Computed values

formula	symmetry	system	functional	remark	result
F-covered monoclinic HfO2(-111), 18.3 F atoms/nm²	-	ligand transfer F* + CH3COOH → CH3COO* + HF, which hands CH3COO to a top Hf atom (originally bonded to 5 F and 3 O), in-plane supercell area: 1.31 nm2	HSE06-D3(BJ)//r²SCAN+rVV10	not checked against measurements; includes a rearrangement after desorption; other bonds change too; the ligand ends on another atom; the starting site has a lower form; the surface is metastable, as it has a lower form	desorption energy of the volatile product -0.21 eV
C1 Ta1	Fm-3m	Ar at a vacancy trap on the C sublattice	r2SCAN	not checked against measurements; the small cell strains the interstitial, raising its energy	base-10 logarithm of the number of vacancies per host atom needed to bind half of the argon atoms at 100 °C -66.4; base-10 logarithm of the number of vacancies per host atom needed to bind half of the argon atoms at 400 °C -36.4; base-10 logarithm of the number of vacancies per host atom needed to bind half of the argon atoms at 800 °C -22.5
aqueous cleavage of the Si-N bond of Si(OPO(OH)2)(OH)2-NHSiH3 (a cluster model of nitride in phosphoric acid) by HO2⁻ (keeping its O-O bond)	-	3 additional explicit waters, etchant concentration 1 mol/L, associative mechanism, alternative to the lowest-energy path located	ωB97M-V/C-PCM//B3LYP-D4	this method missed its lab check; ωB97M-V's Si-N barriers are far below those from measured etch rates	ΔG‡ at 25 °C (maximum rise in G from the reactants or any prior minimum) 80.9 kJ mol⁻¹
bimolecular gas-phase abstraction step OH + Sn(CH3)4 → H2O + Sn(CH2)(CH3)3	-	-	ωB97M-V//ωB97X-D3(BJ)	this method missed its lab check on activation energies	enthalpic barrier at 298 K from infinitely separated reactants along the doublet reaction path 0.2 kJ mol⁻¹
Al at the Si site near the SiO2-on-Al0.25Ga0.75N polar-face interfaces	-	Al0.25Ga0.75N(000-1)/a-SiO2, N face, interface 2, 1.9 Å into a-SiO2, site coordinated by 1 N + 3 O	HISS	one site in one model; the same calculation in HSE06 missed its lab check	thermodynamic charge-state transition energy (0/-1) from the valence band top of Al0.25Ga0.75N 1.81 eV
interstitial O in amorphous InGaZnO4	-	at a site where it rests at charge 0 as a peroxide ion, with O bonded to Ga at 1.87 Å, Zn at 2.24 Å, and O bonded to Zn at 2.02 Å, Zn at 2.17 Å, In at 2.31 Å, Fermi level at the conduction band minimum, against ½O2	r2SCAN	a learned potential made the glass; not checked against measurements, and a related check on crystals missed; a single hole may be bound too weakly; one site in one model	energy required to form the defect in charge state -1 0.10 eV
Cu2 O1	Pn-3m	oxygen vacancy neighboring a nitrogen dopant on an oxygen site, charge 0, Cs but nearly C2v symmetry, atom: the defect's N, with 4 Cu as neighbours	r2SCAN	a nearby empty level may soften the modes too much	largest principal self-force constant with all other atoms frozen 22.2 eV/Å²; on-site force constant along the intermediate principal axis (all other atoms fixed) 21.0 eV/Å²; lowest eigenvalue of the single-atom Hessian (all other atoms frozen) 20.0 eV/Å²
a-Ga2O3	-	Ga atom (bonded to 4 O at 1.82 to 1.89 Å) (the 3rd highest in coupling of 4 such), defect-free, melt-quenched sample 8	HSE06 on r²SCAN geometries	such values missed their lab check; a learned potential made the glass; the sign means little, as η is near 1	nuclear quadrupole coupling constant C_Q of ⁷¹Ga 12.1 MHz
reaction Ni(CH3NC(CH3)NCH2)(Me-amd)* → Ni(Me-amd)* + CH3NC(CH3)NCH2* on Al-terminated NiAl(100)	-	Me-amd: N,N'-dimethylacetamidinate	rev-vdW-DF2	an earlier saddle may be higher	breaking Ni-C bond distance at the TS 2.50 Å; imaginary frequency of the transition state (magnitude, rigid slab) 198 cm-1; net Bader charge on the adsorbate in the activated complex -5.57 e; ZPE difference between transition state and initial state -0.07 eV
gas-phase abstraction Cu(P(CH3)3)(acac) + OH → Cu(P(CH2)(CH3)2)(acac) + H2O	-	acac: acetylacetonate	transition-state theory with Eckart tunneling on PBE0-D3(BJ)//ωB97X-D3(BJ)	not checked against measurements; in ωB97M-V at 300 °C it's limited by collisions, so only an upper bound; overstated, as the saddle lies below the reactants; the pair may be trapped as a complex	log10 of the bimolecular rate constant in cm³/(molecule·s) at 100 °C (high-pressure limit) -9.3; log10 of the bimolecular rate constant in cm³/(molecule·s) at 200 °C (high-pressure limit) -9.2; log10 of the bimolecular rate constant in cm³/(molecule·s) at 300 °C (high-pressure limit) -9.2; log10 of the bimolecular rate constant in cm³/(molecule·s) at 400 °C (high-pressure limit) -9.1
zinc-blende GaP	F-43m	Cd on Ga's site next to Mg on Ga's site, charge -1, spin 1/2, about Cs symmetry, nucleus: P with 4 Ga at 2.35 to 2.37 Å, 3.75 Å from the atom with the most spin, mean of 2 alike	r²SCAN on HSE06 geometries	the isotropic part lacks core polarization	isotropic ³¹P hyperfine coupling constant 12.8 MHz; ³¹P anisotropic hyperfine coupling constant b (A∥ = a + 2b) 8.61 MHz
amorphous In-Zn oxide (In:Zn = 1:5)	-	Zn atom (with a share of the trapped electrons; neighbours O at 1.93, 2.00 and 2.05 Å; nearest metal Zn at 2.43 Å; 4.16 Å from the defect) at interstitial H (charge -1; as a hydroxyl; nearest metals Zn at 2.4 Å, Zn at 2.4 Å, Zn at 2.5 Å, Zn at 2.6 Å and Zn at 2.6 Å)	HSE06 on r²SCAN geometries	such values missed their lab check; a learned potential made the glass; it may ionize in a larger cell; metals trap two of the electrons, and in HSE06 such forms are almost never as stable as charge +1; includes a lasting rearrangement of the glass	zinc-67 quadrupolar coupling C_Q -18.1 MHz; asymmetry parameter η of the electric field gradient tensor 0.66
HF-assisted hydrolysis of the Si–N bond in the silicon nitride cluster model Si(NH2)2(OH)-NHSiH3 in aqueous solution	-	plus 3 explicit H2O, etchant conc. 1 M, proceeding associatively	ωB97M-V/SMD//B3LYP-D4	this method missed its lab check; probably overstates the barrier, as another protonated group would leave first; ωB97M-V's Si-N barriers are far below those from measured etch rates	gas-phase electronic contribution to the activation free energy at 25 °C 55.5 kJ mol⁻¹; continuum solvation contribution to the Gibbs energy of activation at 25 °C 25.3 kJ mol⁻¹; contribution of the zero-point energy change to the free energy of activation at 25 °C -12.4 kJ mol⁻¹; ΔH_therm contribution to ΔG‡(25 °C) -4.7 kJ mol⁻¹; entropic contribution (−TΔS‡) to the Gibbs free energy of activation at 25 °C 12.0 kJ mol⁻¹
alpha-quartz GeO2	-	aluminum dopant on a germanium site, charge 0, spin 1/2, about C1 symmetry, nucleus: Ge with 4 O at 1.72 to 1.75 Å, 3.97 Å from the atom with the most spin	r²SCAN on HSE06 geometries	HSE06, which gave the structure, may spread the hole too far; the isotropic part lacks core polarization	a_iso(⁷³Ge) 6.14 MHz; ⁷³Ge dipolar hyperfine constant T (A∥ = a_iso + 2T) -0.07 MHz
gaseous TiS	-	name: titanium monosulfide	G0W0@ωB97X-D3(BJ)//ωB97X-D3(BJ)	not checked against measurements	ionization energy of occupied level 7, counted from the highest, degenerate levels grouped 18.8 eV
GeSe (amorphous)	-	reaction Ge-Se + NH3 → Ge-NH2 + H-Se of one molecule with one Ge-Se bond, one site picked for a low-lying product, d(Ge–Se) = 2.51 Å, ∠Ge–Se–Ge = 101°, attacked Ge bound to 3 Se, leaving Se to 2 Ge	r²SCAN+rVV10	a learned potential made the glass; other bonds change too; the attacked bond doesn't fully break	zero-point energy correction to the reaction energy (relative to the free gas and the empty glass) 0.00 eV